DFT results

## monoclinic C8H6Cl2CuN2 (space group C2/m, no. 12)
r²SCAN+rVV10 shifted to the HSE06 gap results
static refractive index n(0): 1.95
high-frequency dielectric constant: 3.82
optical constant n at 589 nm: 2.04
birefringence Δn at long wavelengths: 0.369
birefringence (λ = 589 nm): 0.414
Abbe value: 11

## BaC2O4 (space group P-1)
r²SCAN results
mean Ba Bader volume: 24.7 Å³
mean C Bader volume: 5.2 Å³
mean O Bader volume: 16.3 Å³

## orthorhombic RhYCa2 (space group Amm2, no. 38)
r²SCAN+rVV10 results
4d-projected electron count per Y site in the occupied bands: 2.1
occupied Y 4d band centre relative to E_F: -1.75 eV
4d-projected electron count per Rh site in the occupied bands: 8.7
occupied Rh 4d band centre relative to E_F: -2.18 eV

## Sr3Zn3In2 (space group Cmcm)
r²SCAN results
reflectance at 450 nm: 50 %
reflectance at 550 nm: 59 %
reflectance at 633 nm: 59 %
reflectance at 650 nm: 59 %

## orthorhombic GaCoLa2 (space group Cmcm, no. 63)
r²SCAN results
interband imaginary permittivity ε″ at 0.5 eV: 88
interband imaginary permittivity ε″ at 0.75 eV: 64
interband imaginary permittivity ε″ at 1 eV: 49
interband imaginary permittivity ε″ at 1.25 eV: 37
interband imaginary permittivity ε″ at 1.5 eV: 25
interband imaginary permittivity ε″ at 2 eV: 19

## monoclinic GaY2Si2 (space group C2/m, no. 12)
r²SCAN results
mean Y Bader volume: 16.5 Å³
mean Ga Bader volume: 21.0 Å³
mean Si Bader volume: 24.5 Å³

## tetragonal RuCoNbSc (space group P4mm, no. 99)
r²SCAN results
μ_0M_s: 0.22 T
spin polarization ratio at the Fermi level: 70 %

## monoclinic Bi4In2CaBa2 (space group C2/m, no. 12)
r²SCAN+rVV10 results
Ca quadrupolar coupling constant C_Q (absolute value): 1.07 MHz
highest Ca NQR frequency: 0.213 MHz
electric field gradient V_zz at In: 8.83 ×10²¹ V/m²
EFG asymmetry parameter η at the In site: 0.82
In quadrupolar coupling constant C_Q (absolute value): 165 MHz
highest In NQR frequency: 25.9 MHz

## monoclinic PdNi3Zr3As4 (space group Pm, no. 6)
r²SCAN results
Zr 4d partial density of states at the Fermi level per eV per Zr atom: 0.28
Ni 3d partial density of states at the Fermi level per eV per Ni atom: 0.17
Pd 4d partial density of states at the Fermi level per eV per Pd atom: 0.093
As 4s partial density of states at the Fermi level per eV per As atom: 0.005
As 4p partial density of states at the Fermi level per eV per As atom: 0.072

## monoclinic MoMnLaCaO6 (space group Pc, no. 7)
r²SCAN+U results
magnetic moment per atom: 0.0 Bohr magnetons per atom

## monoclinic SnThNa2Se4 (space group P2/m, no. 10)
r²SCAN+rVV10 results
calculated E_g^dir (with SOC): 1.45 eV

## MnTiVSe4 (space group Cm)
r²SCAN results
m_e*: 1.30 m_0